amorphous InGaZnO4, O atom (bonded to 2 In and 1 Ga at 1.85 to 2.19 Å) (the lower in coupling of 2 such), defect-free, quenched sample 1
functional: HSE06 on r2SCAN geometries
remark: such values missed their lab check; a learned potential made the glass
¹⁷O C_Q: 4.40 MHz